{"formula": "CuAu-ordered In₀.₅Ga₀.₅P", "xc": "r²SCAN+rVV10", "crystallographic density Dx [g/cm^3]": 4.51, "energy above the lowest-energy combination of other phases [meV per atom]": 28, "E_coh [eV atom⁻¹]": 3.60}
{"formula": "Tl2HfF6", "sg": "P-3m1", "xc": "r²SCAN+rVV10", "crystallographic density Dx [g/cm^3]": 7.80, "E_coh [eV atom⁻¹]": 5.04}